DFT results

In-Ga-Zn oxide (amorphous, 1:3:2 metal atomic ratio), Ga atom (bonded to 4 O; 3.42 Å from the defect) at interstitial H (charge -1; as H on metal; nearest metals In at 1.9 Å, Ga at 1.9 Å, Zn at 2.0 Å, Ga at 3.1 Å and Ga at 3.3 Å) by DFT-r2SCAN (remark: not checked against measurements; a learned potential made the glass; usually not the lowest form at this charge; without the cell's charged background, about 0.2 eV higher per unit of positive charge; with the core hole its sign may differ) → initial-state Ga 1s core-level binding energy shift relative to the Ga average in the defect-free film -0.18 eV, Ga 1s binding energy shift without final-state effects, relative to the same atom in the absence of the defect -0.21 eV